compound	case	functional	remark	result
polar o-phase (Pca21) Hf0.5Zr0.5O2 (100) film with 6 layers of metal ions and vacuum on both sides	polar axis ∥ c, Hf–Zr alternating planes, 1×2 cell, bare, 2 Nd on Hf and 1 V_O per 51 Å² cell, dopants one cation layer beneath the surface at the lower-vacuum-level face (as found before doping)	LDA on r2SCAN+rVV10 geometries	not checked against measurements; the doped film is only metastable	solution energy of Nd taking up hexagonal Nd2O3 and giving off monoclinic HfO2 0.553 eV per Nd; dopant-induced change in the vacuum energy difference across the slab (surface with higher E_vac before doping minus the opposite surface) 0.78 eV
alpha-cristobalite SiO2 (101) surface carrying 4.9 × 10¹⁴ single silanols/cm²	band of the O-H stretch of weakly hydrogen-bonded OH bonded to Si (the higher in wavenumber of 2 such; 2 modes per cell) at the reacting site before the step O-H* + Hf(MeCp)2Me(OMe) → O-Hf(MeCp)2Me* + MeOH, lateral cell size 1.6 nm²	rev-vdW-DF2	-	average length of the stretching bonds 0.976 angstrom
non-crystalline In–Ga–Zn oxide with [In]:[Ga]:[Zn] = 1:2:1	Ga atom (bonded to 4 O; to 5 O without the defect; 2.38 Å from the defect) at interstitial H (charge +1; as a hydroxyl; nearest metals Ga at 2.3 Å, Ga at 2.4 Å, In at 2.8 Å, Ga at 2.9 Å and In at 3.0 Å)	HSE06 on r2SCAN geometries	such values missed their lab check; a learned potential made the glass; includes a lasting rearrangement of the glass	⁷¹Ga QCC (C_Q) 10.0 MHz
a free-standing (001) film of 6 cation layers cut from polar orthorhombic (Pca21) ZrO2	polar axis c, 1×2 cell, with 2 × (OH⁻ added on the positive face and H⁺ added on the negative face), doped with 1 Y for Zr and 1 interstitial H per 53 Å² cell, dopants in the outermost cation layer at the polarization's positive face	LDA on r2SCAN+rVV10 geometries	not checked against measurements; includes a lasting rearrangement of the host	solution energy for uptake of bixbyite Y2O3 and H2O and release of monoclinic ZrO2 -1.274 eV per Y
a free-standing (100) film of 6 cation layers cut from α-PbO2-type (Pbcn) GeO2	indexed on a 4.3 × 5.3 × 4.8 Å cell, with 1 H2O taken up on each face per 25 Å² cell	LDA on r2SCAN+rVV10 geometries	not checked against measurements; sensitive to the arrangement of H	magnitude of the vacuum-level step across the film 0.00 eV
the gas-phase protolysis WBr4F + HF → WBr3F2 + HBr	-	PBE0-D3(BJ)//ωB97X-D3(BJ)	the same calculation in ωB97M-V missed its lab check on transition metals' reaction enthalpies; strong spin-orbit coupling is left out	enthalpy of reaction at 298 K -6.3 kJ mol⁻¹
the gas-phase addition CrO2Cl2 + N2H4 → CrO(NH2NH)(OH)Cl2	-	ωB97X-D3(BJ)	spin-contaminated; hybrids probably favor this open-shell state too much	net atomic charge of Cr in the product from Hirshfeld population analysis 0.63 e
amorphous In-Ga-Zn oxide (In:Ga:Zn = 3:2:1)	O atom (bonded to 4 In; 2.82 Å from the defect) at an O vacancy with two H 2.1 and 4.1 Å away (charge +2; as one H on metal and a hydroxyl; the missing O was bonded to 1 In and 2 Ga; the metals nearest to the vacant site are Ga at 2.4 Å, In at 2.5 Å, Ga at 2.6 Å, In at 3.2 Å and In at 3.3 Å)	LAK on r2SCAN geometries	such values missed their lab check; a learned potential made the glass	oxygen-17 quadrupolar coupling C_Q 2.93 MHz
baddeleyite-type hafnium dioxide	O_i–W_Hf pair, charge +1, spin 1/2, about C1 symmetry, nucleus: O with 3 Hf at 2.03 to 2.17 Å, 2.58 Å from the atom with the most spin	HSE06	this charge is never the stable one	¹⁷O hyperfine coupling (Axx + Ayy + Azz)/3 -6.69 MHz; uniaxial hyperfine constant b of the oxygen-17 nucleus (A∥ = a + 2b) -4.81 MHz; atomic spin population (Voronoi partitioning) 0.026 electrons; site-projected net spin of s character (PAW sphere) 0.001 electrons; p-orbital spin population in the atom's PAW sphere 0.023 electrons
[Pd(C2H6NO)(H2O)2]⁺ dissolved in water	square planar, singlet, ligand bound by 1 alcohol O and 1 amine N; ligand, in any protonation state: ethanolamine	ωB97M-V/SMD//B3LYP-D4 with no outer waters	-	orbital energy of the HOMO -9.276 eV; ε_LUMO (orbital may be diffuse) 0.199 eV; solvation energy ΔE_solv in implicit solvent -310.7 kJ mol⁻¹; dipole moment relative to the centre of mass 9.47 D
atomic Cl adsorbed on Ru/Si-terminated CsCl-type RuSi(110) precovered with 2.1 tmm per nm²	0.97 nm² cell, tmm: trimethylenemethane	rev-vdW-DF2	this method missed its lab check on clean surfaces	adsorption energy, with more negative values meaning stronger binding -3.28 eV; ΔE_ads relative to the clean surface (positive = weaker adsorption) -0.24 eV
O(2×1)/Mo(110) with threefold-hollow adsorption at θ_O = 0.5	O atom (in C4H9O; bonded to C, and to 2 Mo of the surface) of reacted Hf(OtBu)4 (split into C12H27HfO3 (on O) and C4H9O (on Mo)), adsorbate coverage of 0.55 per nm²	r2SCAN+rVV10	other products may be lower	d(O–C) 1.48 angstrom; minimum adsorbate–substrate bond length d(O–Mo) 2.09 angstrom; d_max(O–Mo) to the surface 2.13 angstrom; height above the topmost non-hydrogen atom of the adsorbate-free surface 0.7 angstrom
H_i defect in amorphous In-Ga-Zn oxide, cation ratio In:Ga:Zn = 2:1:1	average over samples	r2SCAN + transition-state theory	a learned potential made the glass; the activation energy is too high, to judge by measurements	base-10 logarithm of the defect diffusivity in cm²/s at 100 °C in the +1 charge state -17.8
hydroxylated monoclinic ZrO2(001), with 7.5 bridging OH per nm²	surface O atom (bonded to 2 Zr, and to Zr of the adsorbate; 0.7 Å below the adsorbate-free surface's top heavy atom; one of 2 alike) beside the adsorbed product of the step O-H* + Zr(NMe2)4 → O-Zr(NMe2)3* + HNMe2, coverage 0.93 per nm²	r2SCAN ΔSCF on r2SCAN+rVV10 geometries	its lab check passed, but had no case like this; the product may have lower forms	BE(O 1s) relative to E_vac of the surface prior to adsorption (single-line experimental calibration) 534.60 eV; O 1s relative binding energy (substrate line set to zero) -0.43 eV; O 1s XPS shift due to initial-state effects, measured from the substrate's own peak -0.46 eV; O 1s XPS shift due to final-state effects, measured from the substrate's own peak 0.03 eV
amorphous In-Ga-Zn oxide (In:Ga:Zn = 2:1:2)	Zn atom (bonded to 4 O at 1.91 to 2.00 Å), defect-free, quenched sample 7	r²SCAN	such values missed their lab check; a learned potential made the glass	C_Q (e²qQ/h) of ⁶⁷Zn 10.2 MHz; ηQ 0.65
near-interfacial O_i defect in an a-Al2O3/a-SiO2 stack	inside the amorphous Al2O3 film, 2.0 Å off interface 1, +1 state bonded to 1 aluminum and 1 oxygen, -2 state bonded to 3 aluminum	HSE06	one site in one model	total spin magnetization in charge state +1 1 Bohr magnetons; minimum bond length at the O atom (O–O bond), charge state +1 1.308 angstrom; net atomic charge on the O atom from IAO population analysis, charge state +1 -0.21 e; highest Hirshfeld atomic spin density, on O, q = +1 0.49 Bohr magnetons